Computed values

formula & space group & functional & mass density [g/cm3] & formation energy with respect to competing phases [meV/atom] & cohesive energy E$_{c}$ [eV/atom] \\
\hline
monoclinic NaZrO(PO$_{4}$) & C2/c, #15 & r2SCAN meta-GGA & 3.65 & 17 & 5.98 \\